- gas-phase reaction GeH(NMe2)3 → GeH(NMe2)2 + NMe2: a collision-limit estimate on r2SCAN-D4//PBE0-D3(BJ) (remark: not checked against measurements) log10(k∞,max/s⁻¹) at 200 °C -8.6, log10(k∞,max/s⁻¹) at 300 °C -3.5, log10(k∞,max/s⁻¹) at 400 °C 0.0